DFT results

When 2H-MoS2 (P63/mmc) containing 2.3×10²¹ cm⁻³ substitutional I_S defects (6.25% of S sites) (bulk layered material, ordered neutral dopants, lattice constants fixed at pristine r2SCAN+rVV10 values, SOC neglected) is calculated with HSE06 on r2SCAN+rVV10 geometries (remark: not checked against measurements), the doping-induced valence band edge shift (aligned at the host cores) is 0.005 eV, the valence-band-edge spectral weight after doping is 93 % and the I character of the VBM is 0.4 %.
When α-Ga2O3 (R-3c) with H on 2.08% of the O sites (1.3×10²¹ cm⁻³) (periodic array of neutral dopants, at the undoped r2SCAN lattice, no spin-orbit coupling) is calculated with LAK on r2SCAN geometries (remark: not checked against measurements), the doping-induced valence band edge shift (aligned at the host cores) is -0.040 eV, the valence-band-edge spectral weight after doping is 93 %, the H character of the VBM is 0.1 %, the E_C(doped) − E_C(undoped) with the host cores aligned is 0.138 eV, the unfolded weight at the conduction band edge E_c is 95 % and the fraction of the conduction band edge state on hydrogen is 1.3 %.
When GaP (F-43m) with B replacing 3.12% of the Ga atoms (7.7×10²⁰ cm⁻³) (neutral dopants on a regular lattice, r2SCAN cell of the dopant-free crystal, SOC off) is calculated with DFT-r2SCAN (remark: not checked against measurements), the doping-induced valence band edge shift (aligned at the host cores) is 0.000 eV, the valence-band-edge spectral weight after doping is 98 %, the B character of the VBM is 0.4 %, the E_C(doped) − E_C(undoped) with the host cores aligned is -0.040 eV, the unfolded weight at the conduction band edge E_c is 92 % and the fraction of the conduction band edge state on boron is 2.7 %.
When GaP (F-43m) with Be replacing 1.56% of the Ga atoms (3.9×10²⁰ cm⁻³) (neutral dopants on a regular lattice, r2SCAN cell of the dopant-free crystal, SOC off) is calculated with DFT-r2SCAN (remark: not checked against measurements), the doping-induced valence band edge shift (aligned at the host cores) is 0.032 eV, the valence-band-edge spectral weight after doping is 99 %, the Be character of the VBM is 0.4 %, the E_C(doped) − E_C(undoped) with the host cores aligned is 0.029 eV, the unfolded weight at the conduction band edge E_c is 100 % and the fraction of the conduction band edge state on beryllium is 0.2 %.
We ran DFT-r2SCAN on AlSb (F-43m) with C on 3.12% of the Al sites (5.4×10²⁰ cm⁻³) (periodic array of neutral dopants, at the undoped r2SCAN+rVV10 lattice, no spin-orbit coupling) (remark: not checked against measurements) and found that its doping-induced valence band edge shift (aligned at the host cores) is 0.010 eV, its valence-band-edge spectral weight after doping is 97 %, its C character of the VBM is 0.6 %, its E_C(doped) − E_C(undoped) with the host cores aligned is -0.013 eV, its unfolded weight at the conduction band edge E_c is 79 % and its fraction of the conduction band edge state on carbon is 4.6 %.
When GaAs (F-43m) with Ti replacing 3.12% of the Ga atoms (6.9×10²⁰ cm⁻³) (periodically repeated neutral impurity with -42m point symmetry, at the pure host's r2SCAN lattice constants, SOC not included) is calculated with TASK on r2SCAN geometries (remark: not checked against measurements; another form is close in energy, and other methods may prefer it), the doping-induced valence band edge shift (aligned at the host cores) is -0.100 eV, the valence-band-edge spectral weight after doping is 92 %, the Ti character of the VBM is 4.1 %, the VBM exchange splitting ΔE_ex (minority − majority) is 0.033 eV, the E_C(doped) − E_C(undoped) with the host cores aligned is 0.044 eV and the unfolded weight at the conduction band edge E_c is 90 %.
We ran LAK on r2SCAN+rVV10 geometries on γ-polytype InSe (R3m) where P occupies 6.25% of the Se sites, dopant density 1.1 × 10²¹ cm⁻³ (bulk, supercell with neutral dopants, site next to 3 In in the lower (−z) half-layer, fixed undoped r2SCAN+rVV10 lattice, Wyckoff site symmetry 3m, spin-orbit coupling omitted) (remark: not checked against measurements; another form is close in energy, and other methods may prefer it) and found that its doping-induced valence band edge shift (aligned at the host cores) is 0.232 eV, its valence-band-edge spectral weight after doping is 93 %, its P character of the VBM is 10 %, its E_C(doped) − E_C(undoped) with the host cores aligned is 0.099 eV, its unfolded weight at the conduction band edge E_c is 95 % and its fraction of the conduction band edge state on phosphorus is 1.5 %.
We ran TASK on r2SCAN geometries on ZnSe (F-43m) with As replacing 3.12% of the Se atoms (6.9×10²⁰ cm⁻³) (neutral dopants on a regular lattice, r2SCAN cell of the dopant-free crystal, SOC off) (remark: not checked against measurements) and found that its doping-induced valence band edge shift (aligned at the host cores) is 0.203 eV, its valence-band-edge spectral weight after doping is 77 %, its As character of the VBM is 13 %, its VBM exchange splitting ΔE_ex (minority − majority) is 0.022 eV, its E_C(doped) − E_C(undoped) with the host cores aligned is 0.065 eV and its unfolded weight at the conduction band edge E_c is 99 %.
When Al-doped ZnSe (F-43m, 6.25% of Zn sites substituted, 1.4×10²¹ cm⁻³) (neutral dopants on a regular lattice, r2SCAN cell of the dopant-free crystal, SOC off) is calculated with DFT-r2SCAN (remark: not checked against measurements), the doping-induced valence band edge shift (aligned at the host cores) is -0.126 eV, the valence-band-edge spectral weight after doping is 95 %, the Al character of the VBM is 0.2 %, the E_C(doped) − E_C(undoped) with the host cores aligned is -0.107 eV, the unfolded weight at the conduction band edge E_c is 100 % and the fraction of the conduction band edge state on aluminum is 3.2 %.
We ran TASK on r2SCAN geometries on GaSb (F-43m) with Hg replacing 3.12% of the Ga atoms (5.5×10²⁰ cm⁻³) (ordered doping with neutral centers, lattice parameters constrained to undoped r2SCAN+rVV10 values, excluding spin-orbit coupling) (remark: not checked against measurements) and found that its doping-induced valence band edge shift (aligned at the host cores) is 0.133 eV, its valence-band-edge spectral weight after doping is 93 %, its Hg character of the VBM is 2.7 %, its E_C(doped) − E_C(undoped) with the host cores aligned is 0.056 eV, its unfolded weight at the conduction band edge E_c is 98 % and its fraction of the conduction band edge state on mercury is 0.4 %.